First-principles data

crystal & method & remark & result \\
\hline
gas-phase ion-pair formation e⁻ + SiH2Et → SiH2⁻ + C2H5⁺ + e⁻ & CCSD(T)//ωB97X-D3(BJ) & not checked against measurements & minimum energy thermochemically required for the reaction at 0 K 9.59 eV \\
bond scission of adsorbed BH2Cl that gives BHCl* and H* on cobalt (0001) & RPBE//rev-vdW-DF2 & not checked against measurements & Δ_rE for separately adsorbed species -0.18 eV \\